Q: What does r2SCAN+rVV10 give for a C atom (bonded to 3 H and Al, and to Ir of the surface) of intact adsorbed AlMeCl2 on bare Ir(111) (coverage 0.98 per nm²)?
A: The distance from C to its nearest bonded H neighbour is 1.09 angstrom, the maximum C–H bond length is 1.11 angstrom, the d(C–Al) is 2.27 angstrom, the C–Ir bond length to the surface is 2.18 angstrom and the Δz above the uppermost heavy atom of the adsorbate-free surface is 2.3 angstrom.

Task: estimate the HSE06 result for interstitial O2 in an amorphous In–Ga–Zn oxide with atomic ratio In:Ga:Zn = 5:1:6 (at a site beside a void where it rests at charge 0 as a triplet O2 molecule, with O bonded to no metal, and O bonded to no metal, Fermi level at the conduction band minimum, against O2 gas) (remark: a learned potential made the glass; not checked against measurements, and a related check on crystals missed; without dispersion; one site in one model).
Answer: formation energy at charge 0 1.36 eV and formation energy at charge -1 0.58 eV

Task: estimate the transition-state theory on rev-vdW-DF2//r2SCAN+rVV10 result for the reaction PH3(g) → PH2* + H* (dissociative adsorption) at the two atoms of one dimer (bare Ge and bare Ge) on clean Ge(001)-2×1, strained by +1.5% in its plane (2.64 nm² cell) (remark: r2SCAN+rVV10 missed its lab check on barriers).
Answer: common logarithm of the barrier-crossing frequency per free site, in s⁻¹, from the gas at 1 Torr and 300 °C 1.7, common logarithm of the barrier-crossing frequency per free site, in s⁻¹, from the gas at 1 Torr and 400 °C 1.8, common logarithm of the barrier-crossing frequency per free site, in s⁻¹, from the gas at 1 Torr and 500 °C 1.9, base-10 logarithm of the rate constant (s⁻¹) at 300 °C, with the adsorbed state as the initial state 5.6, base-10 logarithm of the rate constant (s⁻¹) at 400 °C, with the adsorbed state as the initial state 6.6 and base-10 logarithm of the rate constant (s⁻¹) at 500 °C, with the adsorbed state as the initial state 7.3

Q: What does PBE0-D3(BJ) give for the gas-phase reaction In(nacnac)3 → In(nacnac)2 + nacnac (nacnac: N,N'-dimethyl-2,4-pentanediiminato)?
A: The d_reactant(In-N), leaving ligand is 2.244 angstrom, the total Wiberg-Mayer bond order to the leaving ligand is 0.92, the net charge on the dissociating ligand in the undissociated reactant from Bader analysis is -0.61 e and the vertical bond dissociation energy, electronic energy only is 394 kJ/mol.

Task: estimate the B2GP-PLYP-D3(BJ)//ωB97X-D3(BJ) result for gas-phase dissociative attachment (e + ZnH(SiH3) → SiH3 + ZnH⁻) (remark: not checked against measurements).
Answer: thermochemical threshold at 0 K 2.17 eV

Task: estimate the scalar-relativistic r2SCAN result for an isolated neutral Cr–Xe atom pair (lowest electronic state found, positive if the Xe end is positive).
Answer: dipole moment at R = 1.3 Å -0.83 D, dipole moment at R = 1.4 Å -1.11 D, dipole moment at R = 1.5 Å -1.06 D, dipole moment at R = 1.6 Å -0.83 D, dipole moment at R = 1.8 Å 0.24 D and dipole moment at R = 2 Å 3.61 D

Task: estimate the ωB97M-V//ωB97X-D3(BJ) result for gaseous Mo(NtBu)2Cl (name: bis(tert-butylimido)chloromolybdenum) (remark: not checked against measurements).
Answer: vertical ionization potential 7.84 eV, adiabatic ionization potential 7.39 eV, E(neutral) − E(anion) with both at the neutral equilibrium geometry 1.55 eV, electron affinity (adiabatic) 1.75 eV and negative-ion vertical detachment energy 1.76 eV

Q: What does PBE0-D3(BJ) give for the gas-phase reaction Nb(NtBu)(OMe)3 → Nb(NtBu)(OMe)2 + OMe?
A: The d_reactant(Nb-O), leaving ligand is 1.898 angstrom, the total Wiberg-Mayer bond order to the leaving ligand is 0.89, the relaxed bond stiffness (inverse compliance) of the bond being cleaved is 368 N/m, the net charge on the dissociating ligand in the undissociated reactant from Bader analysis is -0.60 e and the vertical bond dissociation energy, electronic energy only is 465 kJ/mol.